According to HSE06 ΔSCF, a Si atom (bonded to 4 O at 1.61 to 1.62 Å; bonded to the added O; 3.4 Å into the amorphous SiO2 from the interface) at interstitial O (charge -1; spin moment 1 μB; 4.1 Å into the amorphous SiO2 from the interface) in a stack of SiO2 on Si(001) under 1.5% biaxial compression (remark: atoms' shifts narrowly missed their lab check; one small model of the interface; the mean of any spin-split line; includes a wider rearrangement of the stack; atoms move off their sites; a lower structure may be missing; the frozen core made Si's shifts 12% too large in test molecules; not converged with the cell's size) has a core-level Si 2p binding-energy shift (relative to the same atom without the defect) of -0.42 eV.

At the r²SCAN ΔSCF on HSE06 geometries level, a Si atom (bonded to 2 O at 1.64 to 1.67 Å and 2 Si at 2.34 to 2.39 Å; bonded to the added O; 0.4 Å into the Si0.75Ge0.25 from the Si0.75Ge0.25/SiO2 interface at the channel's upper face) at an O vacancy with added H and OH (charge 0; 0.2 Å into the amorphous SiO2 from the Si0.75Ge0.25/SiO2 interface at the channel's upper face) in a stack of Si0.75Ge0.25(001) channel strained to Si with HfO2/SiO2 as gate dielectric (remark: atoms' shifts narrowly missed their lab check; one small model of the interface; the alloy is an ordered stand-in; the frozen core made Si's shifts 12% too large in test molecules) shows a core-level Si 2p binding-energy shift (relative to the mean line inside the Si0.75Ge0.25 without the defect) of 1.93 eV.